* Pd3CuIn2 (space group P4/mmm), (110) surface, 9.2 Å film: r2SCAN density of states within about 0.2 eV of the Fermi level 0.424 states/eV per atom
* monoclinic Ca-Pd-Bi compound Ca₃Pd₄Bi₂ (space group C2/m, No. 12): r2SCAN density of states within about 0.2 eV of the Fermi level 0.284 states/eV per atom
* orthorhombic hafnium germanide (HfGe) (space group Cmcm, No. 63), (110) slab, 10.4-Å-thick slab: r2SCAN density of states within about 0.2 eV of the Fermi level 0.485 states/eV per atom
* cubic Ru-Ir compound RuIr₃(111) slab (space group Pm-3m, No. 221), 6.6-Å-thick slab: TM density of states within about 0.2 eV of the Fermi level 1.266 states/eV per atom
* hexagonal zirconium manganese aluminum silicide (Zr₃MnAl₃Si₂) (space group P-62m, No. 189), (10-10) slab, 11.4-Å-thick slab: r2SCAN density of states within about 0.2 eV of the Fermi level 0.400 states/eV per atom
* orthorhombic Ti-Ta-Mo compound TiTaMo₂(001) slab (space group Cmcm, No. 63), 6.7-Å-thick slab: WC density of states within about 0.2 eV of the Fermi level 1.062 states/eV per atom
* Y3PSe2, (10-10) film, about 14 Å thick ({211} on the underlying cubic axes), with La for the outermost Y: MS-B86bl density of states within about 0.2 eV of the Fermi level 0.376 states/eV per atom
* cubic Sc-Ag-Zn compound ScAgZn₂(110) slab (space group Fm-3m, No. 225), 18.0-Å-thick slab: HSE12s density of states within about 0.2 eV of the Fermi level 0.302 states/eV per atom
* orthorhombic Y₂GeSb(001) slab (space group Cmcm, No. 63), 8.2-Å-thick slab: SG4 density of states within about 0.2 eV of the Fermi level 0.462 states/eV per atom
* RuIrCu (space group P4/nmm): r²SCAN+D3(BJ)-ATM density of states within about 0.2 eV of the Fermi level 0.693 states/eV per atom
* Ru-Cu-Al compound RuCuAl₄, (100) thin film, with a thickness of about 12 Å: TM (remark: doubtful) density of states within about 0.2 eV of the Fermi level 0.406 states/eV per atom
* trigonal zirconium niobium aluminum carbide (ZrNbAlC) (space group P-3m1, No. 164), (11-20) slab, 8.0-Å-thick slab: MVS density of states within about 0.2 eV of the Fermi level 0.564 states/eV per atom
* rhombohedral Ca-Pd-Ga-Al compound CaPd₄Ga₂Al(10-10) slab (space group R-3m, No. 166), 6.2-Å-thick slab: r²SCAN+D3(BJ) density of states within about 0.2 eV of the Fermi level 0.485 states/eV per atom
* tetragonal Ta-V-W compound Ta₃VW₂(110) slab (space group P4/mmm, No. 123), 6.8-Å-thick slab: PBEsol density of states within about 0.2 eV of the Fermi level 1.131 states/eV per atom
* IrAgGe2 (space group Pmn21): r2SCAN density of states within about 0.2 eV of the Fermi level 0.308 states/eV per atom
* monoclinic Sr-Ag-Ga compound SrAg₃Ga₂(110) slab (space group C2/m, No. 12), 12.4-Å-thick slab: r²SCAN+D4 density of states within about 0.2 eV of the Fermi level 0.476 states/eV per atom
* tetragonal nickel phosphide (Ni₈P) (space group I4/mmm, No. 139), (100) slab, 10.9-Å-thick slab: PBEsol density of states within about 0.2 eV of the Fermi level 1.465 states/eV per atom, spin polarisation near the Fermi level -53.10 %, largest spin moment on one atom 0.625 μB
* monoclinic Sc₅AsTe₅(100) slab (space group C2/m, No. 12), 6.0-Å-thick slab: PBEsol density of states within about 0.2 eV of the Fermi level 0.727 states/eV per atom
* Au (space group R-3m), (0001) surface, 14.3 Å film: r²SCAN+SOC density of states within about 0.2 eV of the Fermi level 0.309 states/eV per atom
* BaZn2AsSb (space group P4/nmm), (100) surface, 4.8 Å film: mBEEF density of states within about 0.2 eV of the Fermi level 0.333 states/eV per atom
* Ni3AuBi8 (space group R-3), (0001) surface, 7.5 Å film: HSE06 (remark: doubtful: the cells may differ in a second way, such as a distortion that only some of them made, so their differences needn't come from the stated change) density of states within about 0.2 eV of the Fermi level 0.390 states/eV per atom
* tetragonal ordered TiIn₀.₈Al₀.₂(110) slab (space group P4/mmm, No. 123), 8.3-Å-thick slab: PBEsol density of states within about 0.2 eV of the Fermi level 1.179 states/eV per atom
* orthorhombic Sc-Ni-Cu compound Sc₃NiCu₂(010) slab (space group Cmmm, No. 65), 6.7-Å-thick slab: PBEsol density of states within about 0.2 eV of the Fermi level 0.858 states/eV per atom
* rhombohedral nickel selenide (NiSe) (space group R-3m, No. 166): LDA density of states within about 0.2 eV of the Fermi level 0.740 states/eV per atom, mean Fermi velocity 4.172 10⁵ m/s
* rhombohedral Y-Ni-Zn-Sn compound YNi₄ZnSn₂ (space group R-3m, No. 166): PBEsol density of states within about 0.2 eV of the Fermi level 0.577 states/eV per atom, shear modulus (Hill average) 41.33 GPa, Young's modulus (Hill average) 111.2 GPa, elastic constant C11 209.1 GPa, elastic constant C12 124.1 GPa, elastic constant C13 83.64 GPa
* trigonal Ni-Au-Sn compound Ni₂AuSn₂(11-20) slab (space group P3m1, No. 156), 4.3-Å-thick slab: r2SCAN density of states within about 0.2 eV of the Fermi level 0.703 states/eV per atom
* cubic Pt-Zn-In compound PtZnIn(110) slab (space group F-43m, No. 216), 10.9-Å-thick slab: r²SCAN+SOC (remark: doubtful: the k-mesh, or the interpolation on it, may be too coarse) density of states within about 0.2 eV of the Fermi level 0.437 states/eV per atom
* rhombohedral Ta-W compound Ta₂W₃(10-11) slab (space group R-3m, No. 166), 15.0-Å-thick slab: SG4 density of states within about 0.2 eV of the Fermi level 0.648 states/eV per atom
* cubic Mg-Ga compound MgGa₃(111) slab (space group Pm-3m, No. 221), 11.9-Å-thick slab: LDA density of states within about 0.2 eV of the Fermi level 0.374 states/eV per atom
* tetragonal titanium tantalum silicide (Ti₂TaSi₂) (space group P4/mbm, No. 127): AM05 density of states within about 0.2 eV of the Fermi level 0.446 states/eV per atom
* orthorhombic HfSbTe (space group Immm, No. 71): r2SCAN density of states within about 0.2 eV of the Fermi level 0.170 states/eV per atom
* BaCaSb (space group P4/nmm): vdW-DF2 density of states within about 0.2 eV of the Fermi level 1.776 states/eV per atom